Calculated properties

At the rVV10 level, Hg3GeSe4 in C2 shows an incompressibility of 23 GPa. At the WC level, the Pd-Pt-Au compound Pd2PtAu in P4/mmm shows a near-Fermi-level density of states (DOS, window half-width ≈ 0.2 eV) of 1.563 states/eV per atom and a mean carrier speed at the Fermi energy of 2.685 10⁵ m/s. At the DFT (LDA) level, pyrite-type GeN2 shows a lowest q = 0 optical phonon frequency ν_opt (minus sign if imaginary) of 228.9 1/cm. At the DFT (PBEsol) level, GaAl6P3As4 in C2/m shows a Debye characteristic temperature from elastic data of 384.2 K. At the DFT (PBEsol) level, Co3N in P-6m2 shows a volumetric mass density of 8.643 g/cm^3, a mean nearest-neighbour distance of 2.055 angstrom, an a-axis lattice constant of 2.570 angstrom, a cell parameter along the c axis of 6.408 angstrom and an average distance from the Co site to the atoms in its nearest-neighbour shell of 2.324 angstrom. In the lab, Co3N (P6322) shows a density of 7.884 g/cm³ (X-ray density). At the DFT (LDA) level, the Mn-Ag-Zn-In compound MnAgZnIn in P4mm (-1.5% axial strain in the [110] direction) shows a net magnetization of 0.84 Bohr magnetons per atom. At the DFT (PBEsol) level, ordered GaP0.5Sb0.5 in C2/m shows a V/N of 19.7 Å^3/atom. At the DFT (PBEsol) level, the Co-Ni-Al compound Co3NiAl4 in Im-3m shows a formation energy from the elements of -0.62 eV atom⁻¹. According to DFT (PBEsol), cesium rubidium gold phosphide (Cs3RbAu2P2) in Pm (biaxial ε∥ = -3%, (001) plane) has a calculated band gap Eg of 0.53 eV. At the r²SCAN+rVV10+SOC level, Cs2HgClBr3 in Immm (biaxial ε∥ = -1%, (100) plane) shows an energy difference ΔE with respect to the unstrained lattice of 0.935 meV/atom and an average in-plane stress (tensile positive) of -0.409 GPa. At the DFT (PBEsol) level, LiNa2BN2 in I4/mmm shows a lowest q = 0 optical phonon frequency ν_opt (minus sign if imaginary) of -176.5 1/cm, an average electronic part of the relative permittivity of 3.503 and a zero-frequency electronic refractive index (directional average) of 1.871. At the DFT (r2SCAN) level, potassium sodium thallium chloride (KNaTl2Cl4) in P2/m shows a V/N of 29.9 Å^3/atom.